Calculated properties

Ba2RuNbO6 in #123 by DFT (PBE) → theoretical density 6.836 g/cc, mean distance to the closest neighbouring atom 2.180 Å, cell parameter a 4.110 Å, c lattice constant 8.118 Å, ⟨dNN⟩ (Ba site, 12-fold coordination) 2.897 Å
VNbC2 in #187 by DFT (PBE) → theoretical density 6.738 g/cc, mean distance to the closest neighbouring atom 2.137 Å, cell parameter a 3.044 Å, c lattice constant 10.31 Å, ⟨dNN⟩ (V site, 6-fold coordination) 2.128 Å